First-principles data

At the DFT-PBEsol level, the (11-20) surface plane of rhombohedral LaCaPTe [R3m, no. 160] (10.8 Å thick film) shows a γ_surf of 1.0 J/m².

According to PET-MAD-S 1.6 (machine-learned potential), the (110) surface plane of tetragonal Cu2Ti3 [I4/mmm, no. 139] (8.7 Å thick film) has a γ_surf of 2.0 J/m².

At the DFT-r2SCAN level, the (001) surface plane of tetragonal Rh4Ir5 [I4/mmm, no. 139] (3.8 Å thick film) shows a γ_surf of 2.9 J/m².

At the SCAN+rVV10 level, the (110) surface plane of orthorhombic Ga3PAs2 [C2221, no. 20] (15.9 Å thick film) (remark: doubtful: it includes the strain energy of another functional's geometry) shows a γ_surf of 1.2 J/m².

According to BEEF-vdW, the (100) surface of SrCaTi2O6 [I-42m] (8.1 Å film) (remark: doubtful: it includes the strain energy of another functional's geometry) has a γ_surf of 1.0 J/m².

According to optB88-vdW, the (010) surface plane of monoclinic AuPd5 [C2/m, no. 12] (4.1 Å thick film) (remark: doubtful: it includes the strain energy of another functional's geometry) has a γ_surf of 1.8 J/m².

At the DFT (LDA) level, the (010) surface plane of monoclinic Al2CaO4 [P21/m, no. 11] (9.4 Å thick film) (remark: doubtful: it includes the strain energy of another functional's geometry) shows a γ_surf of 1.2 J/m².

At the SOGGA level, the (100) surface plane of monoclinic HfCu2S3 [P21/m, no. 11] (18.1 Å thick film) (remark: doubtful: it includes the strain energy of another functional's geometry) shows a γ_surf of 0.3 J/m².

At the DFT-PBEsol level, the (100) surface plane of orthorhombic NbAgSe3 [Cmcm, no. 63] (3.5 Å thick film) shows a γ_surf of 0.6 J/m².

At the MACE-MPA-0 (machine-learned potential) level, the (11-20) surface plane of hexagonal AlCuNiZr [P-6m2, no. 187] (4.1 Å thick film) shows a γ_surf of 1.8 J/m².

At the BLYP level, the (110) surface plane of tetragonal Zn3Ca2Sr [P4/mmm, no. 123] (5.2 Å thick film) shows a γ_surf of 0.6 J/m².

According to SevenNet-0 (machine-learned potential), the (010) surface plane of orthorhombic PdAg2O2 [Immm, no. 71] (9.0 Å thick film) has a γ_surf of 0.5 J/m².